Simulation summary

r2SCAN+rVV10 predicts that an I atom occupying a S lattice site (next to 3 Cd and 1 Mn) in Cd$_{4}$MnS$_{5}$ (I$\bar{4}$) (substituted fraction x = 1/15) (remark: doubtful: the moment doesn't fit the electron count, so bands are partly filled on this k-mesh) has a net spin moment of the cell of 14.89 μB and a largest spin moment on one atom of 4.361 μB.
HSE06 hybrid DFT gives a (110) film of Ti4FeNi (about 8 Å thick, with Co for the outermost Fe) a work function of 4.09 eV.